In2GaPAs2 (space group P3m1), (11-20) facet, 6.2 Å film by PBEsol → mean nearest-neighbour distance 2.491 angstrom, film thickness (nucleus to nucleus) 4.838 angstrom, minimum nearest-neighbour distance 2.425 angstrom
Fe2PtPd (space group Pmmm), (110) facet, 4.3 Å film by PBEsol → mean nearest-neighbour distance 2.505 angstrom, film thickness (nucleus to nucleus) 2.276 angstrom, minimum nearest-neighbour distance 2.459 angstrom
GaAlS3 (space group C2/m), (100) surface, 7.6 Å film by PBE → mean nearest-neighbour distance 2.319 angstrom, film thickness (nucleus to nucleus) 5.491 angstrom, minimum nearest-neighbour distance 2.295 angstrom
rock-salt TiN (space group Fm-3m), (110) surface, 9.0 Å film by PBE → mean nearest-neighbour distance 2.050 angstrom, film thickness (nucleus to nucleus) 7.449 angstrom, minimum nearest-neighbour distance 1.994 angstrom
Al3NP2 (space group P3m1), (11-20) facet, 3.6 Å film by PBEsol → mean nearest-neighbour distance 2.071 angstrom, film thickness (nucleus to nucleus) 2.592 angstrom, minimum nearest-neighbour distance 1.804 angstrom
beta-WSi2, (0001) facet, 8.8 Å film by PBEsol → mean nearest-neighbour distance 2.485 angstrom, film thickness (nucleus to nucleus) 6.738 angstrom, minimum nearest-neighbour distance 2.425 angstrom
P-AuBr, 2D slab, 2 layers by r2SCAN+D3(BJ) → mean nearest-neighbour distance 2.478 angstrom, distance between the outermost atomic planes 10.31 angstrom, average layer spacing d_avg 6.318 angstrom
MgZn2O3 (space group Cmc21), (100) facet, 9.7 Å film by PBEsol → mean nearest-neighbour distance 1.925 angstrom, film thickness (nucleus to nucleus) 8.096 angstrom, minimum nearest-neighbour distance 1.862 angstrom
Al2NP (space group P-4m2), (100) facet, 12.4 Å film by r2SCAN → mean nearest-neighbour distance 2.039 angstrom, film thickness (nucleus to nucleus) 11.36 angstrom, minimum nearest-neighbour distance 1.870 angstrom
MnFeNi (space group I4mm), (110) surface, 5.2 Å film by PBE (remark: not the ground state) → mean nearest-neighbour distance 2.462 angstrom, film thickness (nucleus to nucleus) 4.110 angstrom, minimum nearest-neighbour distance 2.437 angstrom
GaVC2 (space group P63mc), (10-10) facet, 11.4 Å film by PBE → mean nearest-neighbour distance 1.902 angstrom, film thickness (nucleus to nucleus) 10.51 angstrom, minimum nearest-neighbour distance 1.721 angstrom
CaMgSi (space group Pnma), (010) facet, 8.8 Å film by PBEsol → mean nearest-neighbour distance 2.763 angstrom, film thickness (nucleus to nucleus) 6.742 angstrom, minimum nearest-neighbour distance 2.619 angstrom
ZrO2, slab cut parallel to the (100) plane, about 9 Å thick, with Sn for the outermost Zr by PBE → mean nearest-neighbour distance 2.090 angstrom, distance between the outermost atomic planes 7.486 angstrom, shortest interatomic distance between a substituted site and the remainder of the film 2.049 angstrom
In2Te3 (space group R-3m), 2D slab, 3 layers by PBE+D3(BJ) → mean nearest-neighbour distance 2.940 angstrom, distance between the outermost atomic planes 25.73 angstrom, average layer spacing d_avg 9.410 angstrom
Sr2F3Cl (space group R3m), (11-20) facet, 4.2 Å film by PBE → mean nearest-neighbour distance 2.430 angstrom, film thickness (nucleus to nucleus) 2.401 angstrom, minimum nearest-neighbour distance 2.309 angstrom
LuIn3 (space group Pm-3m), (111) facet, 5.2 Å film by PBEsol → mean nearest-neighbour distance 3.012 angstrom, film thickness (nucleus to nucleus) 2.871 angstrom, minimum nearest-neighbour distance 2.996 angstrom
PdInSn (space group P3m1), (11-20) surface, 8.6 Å film by PBE → mean nearest-neighbour distance 2.690 angstrom, film thickness (nucleus to nucleus) 6.975 angstrom, minimum nearest-neighbour distance 2.643 angstrom
CoNi2Cu2 (space group I4/mmm), (110) surface, 5.3 Å film by PBEsol → mean nearest-neighbour distance 2.424 angstrom, film thickness (nucleus to nucleus) 3.522 angstrom, minimum nearest-neighbour distance 2.383 angstrom
MgSiO3 (space group R3c), (11-20) surface, 9.8 Å film by PBE → mean nearest-neighbour distance 1.752 angstrom, film thickness (nucleus to nucleus) 9.299 angstrom, minimum nearest-neighbour distance 1.614 angstrom
TaSe2 (space group P63/mmc), 2D slab, 5 layers by PBE+D3(BJ) → mean nearest-neighbour distance 2.595 angstrom, distance between the outermost atomic planes 28.78 angstrom, average layer spacing d_avg 6.352 angstrom
ordered Ta0.5Nb0.5C (space group R-3m), (11-20) facet, 7.9 Å film by r2SCAN → mean nearest-neighbour distance 2.143 angstrom, film thickness (nucleus to nucleus) 6.381 angstrom, minimum nearest-neighbour distance 2.084 angstrom
LiGaO2 (space group P41212), (001) facet, 4.8 Å film by PBEsol → mean nearest-neighbour distance 1.823 angstrom, film thickness (nucleus to nucleus) 3.424 angstrom, minimum nearest-neighbour distance 1.744 angstrom
KMgBi (space group P4/nmm), (100) surface, 12.2 Å film by r2SCAN → mean nearest-neighbour distance 3.141 angstrom, film thickness (nucleus to nucleus) 9.947 angstrom, minimum nearest-neighbour distance 2.819 angstrom
SnTe (space group R-3m), sheet, 2 layers by rev-vdW-DF2 → mean nearest-neighbour distance 2.957 angstrom, distance between the outermost atomic planes 13.75 angstrom, average layer spacing d_avg 8.356 angstrom
In, slab cut parallel to the (001) plane, about 13 Å thick, with Sb for the outermost In by PBE → mean nearest-neighbour distance 3.181 angstrom, distance between the outermost atomic planes 10.79 angstrom, shortest interatomic distance between a substituted site and the remainder of the film 3.087 angstrom
VO2(R), (100) facet, 6.8 Å film by r2SCAN → mean nearest-neighbour distance 1.832 angstrom, film thickness (nucleus to nucleus) 6.464 angstrom, minimum nearest-neighbour distance 1.774 angstrom
W2Co2BP (space group Pmn21), (010) facet, 11.7 Å film by PBEsol → mean nearest-neighbour distance 2.212 angstrom, film thickness (nucleus to nucleus) 11.45 angstrom, minimum nearest-neighbour distance 2.036 angstrom
TaTiRu2 (space group Pmma), (100) facet, 8.8 Å film by PBEsol → mean nearest-neighbour distance 2.591 angstrom, film thickness (nucleus to nucleus) 6.679 angstrom, minimum nearest-neighbour distance 2.510 angstrom
ordered AlTe0.5Se0.5 (space group R3m), 2D slab, 1 layer by PBE+D3(BJ) → mean nearest-neighbour distance 2.551 angstrom, distance between the outermost atomic planes 5.019 angstrom, lattice parameter a 3.903 angstrom
pyrite PdSe2, (010) facet, 12.5 Å film by PBEsol → mean nearest-neighbour distance 2.461 angstrom, film thickness (nucleus to nucleus) 10.85 angstrom, minimum nearest-neighbour distance 2.402 angstrom
KLaTi2O6 (space group I-42m), (100) facet, 8.3 Å film by PBE → mean nearest-neighbour distance 2.013 angstrom, film thickness (nucleus to nucleus) 7.602 angstrom, minimum nearest-neighbour distance 1.778 angstrom
ordered HfS0.5SeTe0.5 (space group Pm), 2D slab, 3 layers by PBE+D3(BJ) → mean nearest-neighbour distance 2.636 angstrom, distance between the outermost atomic planes 16.12 angstrom, average layer spacing d_avg 6.314 angstrom